First-principles data

Formula & Space group & System & Method & Remark & Result \\
\hline
HfNbO4 & Pc & - & r2SCAN & - & average DOS within approximately ±0.4 eV of the Fermi level 0.461 states/eV per atom \\
Ba5SrLa2In8 & I4/mmm & +1% equibiaxial strain in (100) & PBEsol & - & average DOS within approximately ±0.4 eV of the Fermi level 0.738 states/eV per atom; strain energy per atom 1.627 meV per atom; average of the two in-plane principal stresses (tension taken as positive) 0.745 GPa \\
Zr4NO & I41md & under uniaxial strain of -3% in the [001] direction & SCAN+rVV10 & doubtful: the average over energy may be far from the value at the Fermi level itself, and can even change the other way & average DOS within approximately ±0.4 eV of the Fermi level 0.469 states/eV per atom \\
La8Pt2Se2TeS3 & C2/m & - & r2SCAN & - & average DOS within approximately ±0.4 eV of the Fermi level 0.668 states/eV per atom \\
NbSi5CGe5 & P3m1 & - & vdW-DF3-opt1 & - & average DOS within approximately ±0.4 eV of the Fermi level 0.396 states/eV per atom \\
KV2Br6 & P-31m & spins ferromagnetic & vdW-DF-cx & - & average DOS within approximately ±0.4 eV of the Fermi level 0.696 states/eV per atom; spin polarization near the Fermi level 100 %; maximum site-projected spin moment 2.485 μ_B \\
Hf3TiBi2As2 & P-3m1 & P-3m1 atomic arrangement with 50% mixed pairs & r2SCAN+SOC & - & average DOS within approximately ±0.4 eV of the Fermi level 0.345 states/eV per atom \\
MoWPt4Si6 & Pm & -3% equibiaxial strain in (001) & LDA & - & average DOS within approximately ±0.4 eV of the Fermi level 0.227 states/eV per atom \\
Hf2Zr5C3N4 & R3m & at a pressure of 12 GPa & BEEF-vdW & - & average DOS within approximately ±0.4 eV of the Fermi level 0.239 states/eV per atom \\
MoAl5 & P321 & - & r2SCAN & - & average DOS within approximately ±0.4 eV of the Fermi level 0.222 states/eV per atom \\
Lu5Sb3S & P63/mcm & - & r2SCAN & - & average DOS within approximately ±0.4 eV of the Fermi level 0.542 states/eV per atom \\
Ag3AuSb4Te4 & P1 & P1 ordered phase & PBEsol & - & average DOS within approximately ±0.4 eV of the Fermi level 0.302 states/eV per atom; relative energy vs. Cm ordering -0.227 meV per atom \\
CoAuAgSn2 & P3m1 & spins alternating (10-11) planes & r2SCAN & - & average DOS within approximately ±0.4 eV of the Fermi level 0.412 states/eV per atom; maximum site-projected spin moment 0.411 μ_B \\
Fe5Ge2 & Ibam & +1% equibiaxial strain in (001) & PBEsol & - & average DOS within approximately ±0.4 eV of the Fermi level 0.880 states/eV per atom; spin polarization near the Fermi level -18.69 %; maximum site-projected spin moment 2.353 μ_B; strain energy per atom 1.668 meV per atom; average of the two in-plane principal stresses (tension taken as positive) 2.027 GPa \\
Rh5NiAl6 & Cmmm & - & HSE12 & - & average DOS within approximately ±0.4 eV of the Fermi level 0.237 states/eV per atom \\
Fe13Ga3 & Amm2 & at a pressure of 5 GPa & TASK & - & average DOS within approximately ±0.4 eV of the Fermi level 0.468 states/eV per atom; spin polarization near the Fermi level -43.35 %; maximum site-projected spin moment 2.795 μ_B \\
Nb3As2 & P4/m & - & r2SCAN & - & average DOS within approximately ±0.4 eV of the Fermi level 0.540 states/eV per atom \\
BaPb3 & R-3m & +1.6% equibiaxial strain in (0001), other strain components zero & MS2 & - & average DOS within approximately ±0.4 eV of the Fermi level 0.509 states/eV per atom \\
Sr8AgN4 & R-3m & - & PBEsol & - & average DOS within approximately ±0.4 eV of the Fermi level 0.278 states/eV per atom \\
NbRe3Se6Te2 & P3m1 & - & LDA & - & average DOS within approximately ±0.4 eV of the Fermi level 0.791 states/eV per atom \\
Ba4Sr6PdPt & Pmmm & - & r2SCAN & - & average DOS within approximately ±0.4 eV of the Fermi level 0.942 states/eV per atom \\
InGaAl4Sb2As4 & C2/m & - & vdW-DF-cx & - & average DOS within approximately ±0.4 eV of the Fermi level 0.423 states/eV per atom \\
copper gallium oxide & C2 & C2 ordered phase & PBEsol & doubtful: the average over energy may be far from the value at the Fermi level itself, and can even change the other way & average DOS within approximately ±0.4 eV of the Fermi level 0.347 states/eV per atom \\
Pt3PdSe8 & P2/m & - & rev-vdW-DF2 & - & average DOS within approximately ±0.4 eV of the Fermi level 0.218 states/eV per atom; relative energy vs. R-3m ordering 0.903 meV per atom \\
TiRu4Al3 & Cmmm & - & BEEF-vdW & doubtful: the average over energy may be far from the value at the Fermi level itself, and can even change the other way & average DOS within approximately ±0.4 eV of the Fermi level 0.757 states/eV per atom \\
Nb4GaC3 & P63/mmc & +1.6% equibiaxial strain in (0001) & LDA & - & average DOS within approximately ±0.4 eV of the Fermi level 0.315 states/eV per atom \\
TaNb2Mo8 & C2/m & - & optB86b-vdW & - & average DOS within approximately ±0.4 eV of the Fermi level 0.539 states/eV per atom \\
CuCr2S4 & I41/amd & -1% biaxial strain in the (001) plane & optB88-vdW & - & average DOS within approximately ±0.4 eV of the Fermi level 0.408 states/eV per atom; spin polarization near the Fermi level 79.72 %; maximum site-projected spin moment 2.720 μ_B \\
Ti3Re8Al & P3m1 & - & PBEsol & doubtful: the average over energy may be far from the value at the Fermi level itself, and can even change the other way & average DOS within approximately ±0.4 eV of the Fermi level 0.814 states/eV per atom \\
Ti3VC2P2 & P-3m1 & +3.6% strain along the [0001] axis, no transverse cell relaxation & HSE06 & - & average DOS within approximately ±0.4 eV of the Fermi level 0.353 states/eV per atom; strain energy per atom 19.26 meV per atom; uniaxial stress σ (positive in tension) 13.67 GPa \\
ordered TiS0.5Se1.5 & Pmm2 & - & r2SCAN+rVV10 & doubtful: the average over energy may be far from the value at the Fermi level itself, and can even change the other way & average DOS within approximately ±0.4 eV of the Fermi level 0.405 states/eV per atom \\
Ti7W5 & Cmmm & -3% equibiaxial strain in (001) & r2SCAN & - & average DOS within approximately ±0.4 eV of the Fermi level 1.295 states/eV per atom; strain energy per atom 26.89 meV per atom; average of the two in-plane principal stresses (tension taken as positive) -8.520 GPa \\